Computed values

At the B3LYP-D4/C-PCM level, the third transition state in the aqueous cleavage of the Si-N bond of Si(NH2)2F-NHSiH3 (a cluster model of silicon nitride) by HF (4 further explicit waters, etchant at 1 mol/L, associative path; at this point: 2 H transfers) shows a Si(central)–N(leaving) bond length of 1.822 Å and a modulus of the imaginary frequency ω$_i$ of 1022 cm-1.

At the PBE0-D3(BJ) level, gaseous Si(NMe2)(OiPr)3 shows a d(Si-N), centre to ligand of 1.703 Å, a d(Si-O), centre to ligand of 1.634 Å, a central Si atomic charge from intrinsic atomic orbitals of 1.72 e and a Bader partial charge on the Si centre of 3.24 e.

At the ωB97X-D3(BJ) level, the transition state of the gas-phase reaction HN(CH3)2 + Si(CH3)(OSiH3)3 → CH4 + Si(OSiH3)3(N(CH3)2) (singlet path; second reactant: a molecular model of a methyl; surface modeled: a low-k organosilicate) shows a length of the developing silicon–nitrogen bond of 1.84 Å and a Mayer bond order of the forming Si-N bond of 0.78.

At the B3LYP-D4/C-PCM level, the third transition state in the aqueous cleavage of the Si-N bond of Si(NH2)2F-NHSiH3 (a cluster model of silicon nitride) by NH2OH (by its O) (3 further explicit waters, etchant at 1 mol/L, associative path; at this point: H transfer) shows a Si(central)–N(leaving) bond length of 1.764 Å and a modulus of the imaginary frequency ω$_i$ of 701 cm-1.

At the B3LYP-D4/C-PCM level, the first intermediate along the Si–N bond-breaking pathway for Si(OH)$_3$-N(SiH$_3$)$_2$ (SiN_x cluster model) + HF in water (3 further explicit waters, etchant at 1 mol/L, associative path; at this point: adduct) shows a Si(central)–N(leaving) bond length of 1.756 Å, a length of the new Si-F bond of 1.752 Å and a bond angle between the newly attached and departing groups of 91 degrees.

According to B3LYP-D4/C-PCM, the first intermediate in the aqueous cleavage of the Si-N bond of Si(OH)3-NH2 (a cluster model of silicon nitride) by F⁻ (2 further explicit waters, etchant at 1 mol/L, associative path; at this point: adduct) has a Si(central)–N(leaving) bond length of 1.754 Å, a length of the new Si-F bond of 1.773 Å and a bond angle between the newly attached and departing groups of 88 degrees.

According to ωB97X-D3(BJ), the gas-phase reaction Si(OCH3)3(CH2CH2CH3) + cyclo[NHSiH2NHSiH2] → Si(OCH3)2(CH2CH2CH3)(cyclo[NSiH2NHSiH2]) + CH3OH (second reactant: a molecular model of a silazane ring of two Si; surface modeled: silicon nitride) has a newly formed Si–N bond distance in product 1 of 1.70 Å, a Mayer bond order (MBO) of the newly formed Si–N bond in the first product of 1.13, a Hirshfeld charge q(Si) at the first product's reaction site of 0.50 e, a H–O internuclear separation for the new bond in the second-listed product of 0.96 Å and a H-O Mayer BO (bond formed, product 2) of 0.98.

At the B3LYP-D4/C-PCM level, the third intermediate in the aqueous cleavage of the Si-N bond of Si(OH)2F-NHSiH3 (a cluster model of silicon nitride) by OH⁻ (3 further explicit waters, etchant at 1 mol/L, associative path; at this point: adduct) shows a Si(central)–N(leaving) bond length of 2.082 Å.